Simulation summary

When ZnCrTiSe$_3$S in P4$_1$ is calculated with r2SCAN+rVV10 (remark: the magnetic order is undecided), the magnetic moment per atom is 0.57 μB/atom.
When VO(OH) in Pmn2$_1$ is calculated with r2SCAN meta-GGA, the cell volume per atom is 8.2 A^3/atom.
We ran PBEsol+DMFT at 600 K with a fixed double counting on CrB-type NbB in Cmcm and found that its minimum of the magnetic-ion character at the VBM and at the CBM (DMFT, 0 if gapless or if the gap is set by a wide band) is 0.00 %.
When LaTiAg$_6$ in Pm is calculated with r2SCAN meta-GGA, the maximum on-site magnetic moment is 0.98 μ_B, the magnetization is 0.00 T, the unsigned degree of spin polarisation at E$_F$ is 0.00 % and the energetic preference for ferromagnetism over the lowest-lying alternative ordering is -6 meV per magnetic atom.
We ran DD-r2SCANH with spin-orbit coupling on Mg$_2$NbN$_3$ in I4/m and found that its theoretical electronic band gap is 4.19 eV.
We ran r2SCAN+rVV10 on the Ba$_2$ZnTeO$_6$ (311) surface in Fm-3m and found that its surface energy γ is 1.43 J/m^2.
When CaAl$_2$S$_4$ in P2/c is calculated with r2SCAN meta-GGA, the cell volume per atom is 20.3 A^3/atom.
When Ti$_4$Mn$_2$Ge$_5$ in Ibam is calculated with r2SCAN meta-GGA, the maximum on-site magnetic moment is 2.97 μ_B, the magnetization is 0.00 T, the unsigned degree of spin polarisation at E$_F$ is 0.00 % and the energetic preference for ferromagnetism over the lowest-lying alternative ordering is -60 meV per magnetic atom.